tetragonal AgNaS [#129] was studied in PBEsol, where its formation energy equals -0.60 eV/atom.
Na2CdSnTe4 [I-4] was studied in r²SCAN, where its formation energy equals -0.65 eV/atom.
Within PBEsol, CuAlTe2 [R3m] is found to have a formation energy of -0.23 eV/atom.
monoclinic ordered ZrS1.5Se0.5 [#6] was studied in rVV10, where its formation energy equals -1.61 eV/atom.
Within r²SCAN, In4AlP2N3 [Imm2] is found to have a formation energy of -0.23 eV/atom.
tetragonal CdNaCsS2 [#119] was studied in TPSS, where its formation energy equals -0.98 eV/atom.
Within LDA, tetragonal CoRu2Mo [#123] is found to have a formation energy of -0.03 eV/atom.
rhombohedral P2Te2S [#166] was studied in vdW-DF-cx (remark: doubtful: it includes the strain energy of another functional's geometry), where its formation energy equals 0.03 eV/atom.
tetragonal Sr2FrF5 [#139] was studied in HSE06, where its formation energy equals -3.58 eV/atom.
TaAs2 [P6422] was studied in PBEsol, where its formation energy equals -0.18 eV/atom.
Within SevenNet-l3i5 (machine-learned potential), tetragonal RhMoZr2 [#123] is found to have a formation energy of -0.47 eV/atom.
Within r²SCAN, trigonal ordered Cs0.5Na2.5Bi [#156] is found to have a formation energy of -0.48 eV/atom.
tetragonal BiAg3S4 [#121] was studied in SevenNet-0 (machine-learned potential) (remark: doubtful: it relaxed to a cell whose proportions differ from the given one's by over 8%), where its formation energy equals -0.03 eV/atom.
Within HSE06, monoclinic MoNbTaP3 [#8] (remark: doubtful: it includes the strain energy of another functional's geometry) is found to have a formation energy of -0.98 eV/atom.
trigonal HgCd3Mg2Se6 [#156] was studied in mBEEF (remark: doubtful: it includes the strain energy of another functional's geometry), where its formation energy equals -0.84 eV/atom.
rhombohedral ordered GaP0.75Sb0.25 [#160] was studied in PET-OMAD-S (machine-learned potential), where its formation energy equals -0.28 eV/atom.
Within r²SCAN, rhombohedral ordered Cd0.8Zn0.2S0.2Te0.8 [#160] is found to have a formation energy of -0.58 eV/atom.
Within revTPSS, cubic Pb5Sn3Ir4 [#215] is found to have a formation energy of 0.01 eV/atom.
triclinic CdCu2GeSe2S2 [#1] was studied in PBEsol, where its formation energy equals -0.37 eV/atom.
orthorhombic PbAg2Te3 [#44] was studied in PET-OMat-S (machine-learned potential), where its formation energy equals -0.10 eV/atom.
Within r²SCAN, trigonal ZrMo2CN2 [#156] is found to have a formation energy of -0.59 eV/atom.
Within r²SCAN, orthorhombic Al2Ga2N3P [#35] is found to have a formation energy of -0.75 eV/atom.
tetragonal ScB3As4 [#115] was studied in PBEsol, where its formation energy equals -0.07 eV/atom.
Within LDA, tetragonal Ga2In5As7 [#119] (remark: doubtful: it includes the strain energy of another functional's geometry) is found to have a formation energy of -0.21 eV/atom.